When the (10-1) surface of La2NiScO6 (P21/c) (ending in O over O and O, from the bulk band edges) is calculated with r2SCAN+U, the ionization potential is 5.60 eV.
When a (110) slab of InNi2Tb2 (Cmmm, No. 65) (top layer half a layer of In, then Ni) is calculated with r²SCAN, the tensile surface stress averaged over directions is 1.3 N/m.
We ran r2SCAN+U on a (110) slab of cubic rubidium nickel fluoride (Pm-3m, No. 221) (top layer half a layer of F, then RbNiF) and found that its outer atoms move out from slab middle (F) is -0.17 Å.
We ran r2SCAN+rVV10 with HSE06 band edges on the point defect Va_Te in Ga2InTe3 (C2/m, No. 12) (4i site, fractional coordinates 0.47, 0, 0.68, growth regime where this defect forms most readily) and found that its formation energy with Fermi level at valence band top (charge +2) is 1.34 eV, its formation energy with Fermi level at valence band top (charge 0) is 1.28 eV, its formation energy with Fermi level at valence band top (charge -1) is 2.34 eV and its formation energy with Fermi level at valence band top (charge -2) is 3.57 eV.
We ran r2SCAN with HSE06 band edges on the point defect Ti_Al in aluminium selenide (Cc, No. 9) (at (0, 0.07, 0) on Wyckoff site 4a, growth optimized to form this defect) and found that its formation energy with Fermi level at valence band top (charge +1) is -0.03 eV, its formation energy with Fermi level at valence band top (charge 0) is 0.75 eV, its formation energy with Fermi level at valence band top (charge -1) is 2.92 eV, its formation energy with Fermi level at valence band top (charge -2) is 6.45 eV and its formation energy with Fermi level at valence band top (charge -3) is 9.38 eV.
We ran HSE on the point defect Bi_Pb in palmierite (potassium lead sulfate) and found that its transition level above valence band (+1/0) is 4.14 eV, its transition level below conduction band (+1/0) is 1.93 eV, its transition level above valence band (0/-1) is 4.68 eV and its transition level below conduction band (0/-1) is 1.38 eV.
We ran r2SCAN+rVV10 on a (011) slab of Fe3Ba4Se10 (P2_1/c, No. 14) (top layer Se, then Ba and Se, from the bulk band edges) and found that its ionization potential is 4.30 eV.
When a Ge_Ga-H_i pair in β-gallium(III) oxide (C2/m, No. 12) is calculated with HSE, the binding energy (positive if they attract) (Ge_Ga(+1) + H_i(+1) → Ge_Ga–H_i(+2)) is -0.36 eV and the binding energy (positive if they attract) (Ge_Ga(+1) + H_i(+1) + 2 e⁻ → Ge_Ga–H_i(0)) is 0.49 eV.
When interstitial H in SrWON2 (P1) is calculated with r2SCAN with HSE06 band edges, the transition level above valence band (+1/0) is 1.40 eV and the transition level below conduction band (+1/0) is 0.00 eV.
We ran r²SCAN on the (011) surface of Sc2Ge3 (Immm) (ending in half a plane of Ge over Sc) and found that its tensile surface stress averaged over directions is 0.9 N/m.
When a (110) slab of holmium dodecaboride (Fm-3m, No. 225) (top layer half a layer of HoB2, then 5 B) is calculated with r²SCAN, the outer atoms move out from slab middle (Ho) is -0.11 Å and the outer atoms move out from slab middle (B) is -0.05 Å.
When the (10-11) surface of Zr3C2N (P-3m1) (ending in half a plane of N over Zr) is calculated with r²SCAN, the work function is 3.36 eV.
We ran r2SCAN+rVV10 with HSE06 band edges on the point defect F_Te in BiGeTe3 (P-31m, No. 162) (at the chemical potential limit most favorable to the defect) and found that its formation energy with Fermi level in mid gap is 0.94 eV.
We ran r²SCAN on a (010) slab of BiLuO3 (Pnma, No. 62) (top layer half a layer of BiO, then O, from the bulk band edges) and found that its ionization potential is 4.93 eV.
When the point defect Se_Si in CdAg2SiSe4 (I-42m, No. 121) is calculated with HSE, the transition level above valence band (+1/0) is 0.14 eV, the transition level below conduction band (+1/0) is 1.26 eV, the transition level above valence band (0/-1) is 1.29 eV and the transition level below conduction band (0/-1) is 0.11 eV.
We ran HSE on a random alloy of CaV0.5Rh1.5O4 (Pnma) and found that its computed band gap is 2.57 eV.